{"compound": "BaCaNi", "space_group": "C2/m", "method": "r²SCAN+rVV10", "Ba 5p electron count per atom (filled states)": 6.0, "mean energy of the filled barium 5p states measured from the Fermi level [eV]": -14.16, "Ni 3d electron count per atom (filled states)": 9.1, "mean energy of the filled nickel 3d states measured from the Fermi level [eV]": -1.54}
{"compound": "BaSr2CrF8", "space_group": "P-1", "method": "r²SCAN+U", "Cr magnetic moment [μ_B]": 3.09}